First-principles data

Task: estimate the PBEsol + Landauer transport result for the Σ13 (111) twist grain boundary in fcc Al (remark: the same calculation in r2SCAN missed its lab check).
Answer: resistance-area product 0.245 fΩ m², mean electron reflection probability 26.5 % and Landauer conductance per unit area 1.083 ×10¹⁵ S/m²

Task: estimate the PBEsol ΔSCF on r²SCAN+rVV10 geometries result for a C atom (bonded to 3 H and C) of intact adsorbed EtSH on hydroxylated (001) face of anatase-phase TiO2 bearing 4.7 terminal OH groups per square nanometer (adsorbate coverage of 0.78 per nm²) (remark: its lab check passed, but had no case like this; the real surface's full reconstruction is left out).
Answer: C 1s BE (vs. E_vac of the adsorbate-free surface, one-point calibration to experiment) 290.30 eV

Task: estimate the rev-vdW-DF2//r²SCAN+rVV10 result for HfCl4 adsorbed on (110)-oriented W with a (2×1) superstructure of O in threefold hollows (one O per two surface W atoms) (surface cell area 1.13 nm²) (remark: not checked against measurements).
Answer: molecular adsorption energy (negative if bound) -1.76 eV

Task: estimate the PBEsol on HSE06 geometries result for Mo_{i} in Si-I (charge +1, spin 1/2, about C3v symmetry, nucleus: Si with 4 Si at 2.34 to 2.35 Å, 4.83 Å from the atom with the most spin) (remark: sensitive to the k-mesh; rough, as it's sensitive to the k-mesh; the isotropic part lacks core polarization).
Answer: ²⁹Si isotropic hf coupling (Axx + Ayy + Azz)/3 -15.8 MHz and anisotropic HF interaction constant b for ²⁹Si (defined by A∥ = a + 2b) -4.19 MHz

Task: estimate the rev-vdW-DF2 result for layer of O adatoms on the Si-terminated (112) surface of tetragonal WSi2 (supercell area of 1.24 nm²) (remark: not checked against measurements; the surface itself rearranges; at best metastable in rev-vdW-DF2; may be far too high, as forms that rebuild the surface were set aside).
Answer: E_f per adsorbate at 19.3 nm⁻² (average, referenced to O2(g)) -3.22 eV

Task: estimate the HSE result for Sb on Si's site in β-Si3N4 (P63/m) (in its lowest form at each charge) (remark: not checked against measurements).
Answer: relaxation volume at charge -1, Fermi level at the top of the valence band 8.8 Å3, charge-state -1 relaxation volume, Fermi level pinned to the conduction band edge 6.6 Å3, change in formation energy per unit tensile biaxial strain in the (001) plane for charge state -1 with the Fermi level at the valence band maximum -330 meV/%, strain sensitivity of the defect formation energy under [100] uniaxial tensile stress, signed minimum over orientations (q = -1, Fermi level at VBM) -236 meV/% and upper limit over orientations of the formation energy vs. tensile strain slope, uniaxial stress along [100], charge -1, Fermi energy at the valence band edge 26 meV/%

Task: estimate the harmonic transition-state theory on r²SCAN+rVV10//rev-vdW-DF2 result for Al(CH3)2F* dissociation into Al(CH3)F* and CH3* on Rh(111) (remark: the same calculation in rev-vdW-DF2 missed its lab check on barriers; the slab's lower magnetic state isn't used).
Answer: decadic logarithm of the forward rate coefficient in s⁻¹ at 200 °C 12.1, decadic logarithm of the forward rate coefficient in s⁻¹ at 300 °C 12.2, decadic logarithm of the forward rate coefficient in s⁻¹ at 400 °C 12.2, log10 of the site-normalized backward rate constant in s⁻¹ at unit coverages, 300 °C 10.4 and log10 of the reactive sticking coefficient at 300 °C 0.0

Task: estimate the ωB97M-V//ωB97X-D3(BJ) result for gaseous W(CO)(N2)⁻ (doublet, anion of: carbonyl(dinitrogen)tungsten) (remark: spin-contaminated).
Answer: electronic energy difference E(quartet) − E(doublet) 0.24 eV